compound & space group & lab value & theory & density at room temperature [g/cm³] & B_static [GPa] & B(0 K) [GPa] & B(300 K) [GPa] & heat capacity at constant pressure (T = 300 K) [J/(mol K)] & heat capacity per unit mass at room temperature [J/g·K] \\
\hline
alpha-cristobalite SiO2 & P41212 & density 2.26 g/cm³ (cristobalite, X-ray density, phase in fly ash sintered at 1200 C, X-ray diffraction), bulk modulus 11.5 GPa (α-cristobalite (cristobalite I)), heat capacity 44.2 J/(mol K) (α-cristobalite) & DFT-r2SCAN & 2.28 & 14 & 15 & 15 & 44.4 & 0.740 \\